Computed values

At the r2SCAN meta-GGA level, Lu<sub>3</sub>NiPd<sub>2</sub>In<sub>3</sub> in P-62m, no. 189 shows a mass density of 10.45 g/cc, a decomposition energy ΔE<sub>d</sub> (compound minus competing phases) of -16 meV/atom, a cohesive energy (E<sub>coh</sub>) of 4.43 eV/atom and a Fermi-level density of states of 0.68 per eV per atom.
According to r²SCAN+rVV10, ordered Ba<sub>0.5</sub>Sr<sub>0.5</sub>S<sub>2</sub> in P2/c, no. 13 has a mass density of 3.60 g/cc, a decomposition energy ΔE<sub>d</sub> (compound minus competing phases) of 49 meV/atom and a cohesive energy (E<sub>coh</sub>) of 4.41 eV/atom.
At the r2SCAN meta-GGA level, TiTa<sub>2</sub>VC<sub>4</sub> in I4/mmm, no. 139 shows a mass density of 10.10 g/cc, a cohesive energy (E<sub>coh</sub>) of 7.71 eV/atom and a Fermi-level density of states of 0.28 per eV per atom.
At the r2SCAN meta-GGA level, La<sub>2</sub>O<sub>2</sub>(CO<sub>3</sub>) in Ama2, no. 40 shows a mass density of 5.33 g/cc, a decomposition energy ΔE<sub>d</sub> (compound minus competing phases) of 23 meV/atom and a cohesive energy (E<sub>coh</sub>) of 6.74 eV/atom.